DFT results

rev-vdW-DF2 run on YLu3Ni4Sb4 in P-43m, at 6 GPa finished: computed E_gap = 0.22 eV
DFT-PBEsol run on ordered K0.5Li0.5S in P6_3/mmc finished: a-axis lattice constant = 4.254 Å, unit-cell parameter c = 11.85 Å, D_calc = 1.970 g/cm3, average nearest-neighbour interatomic distance = 2.504 Å
PBE+D3(BJ) run on NbPCl in P-6m2, pressure: 1.5 GPa finished: electronic density of states near the Fermi level (within about 0.4 eV) = 0.626 states/eV per atom
mBJ run on CdSbInS4 in I-4 finished: computed minimum direct band gap = 1.915 eV
DFT-PBEsol run on Hf2SnGeO8 in Cmmm, biaxially strained by -1.5% in the (010) plane finished: V/N = 11.3 Å³ per atom
GW (G0W0 from PBE) run on RbMg2AsSe in I-4m2 finished: computed E_gap = 1.47 eV
DFT (LDA) run on TiAsCl in P3m1 finished: frequency of the lowest Γ-point optical mode (negative values denote imaginary frequencies) = 157.0 1/cm
AM05 run on CoNiAl2 in P2_1, under uniaxial strain of -3% in the [100] direction, other dimensions fixed finished: electronic density of states near the Fermi level (within about 0.2 eV) = 0.732 states/eV per atom